First-principles data

Ta [Im3̄m, no. 229] was studied in r²SCAN, where its phonon contribution to the Helmholtz free energy (T = 50 K) equals 20 meV atom⁻¹, its phonon contribution to the Helmholtz free energy (T = 100 K) equals 15 meV atom⁻¹, its phonon contribution to the Helmholtz free energy (T = 200 K) equals -11 meV atom⁻¹, its phonon contribution to the Helmholtz free energy (T = 298 K) equals -49 meV atom⁻¹, its phonon contribution to the Helmholtz free energy (T = 600 K) equals -208 meV atom⁻¹ and its phonon contribution to the Helmholtz free energy (T = 1000 K) equals -479 meV atom⁻¹.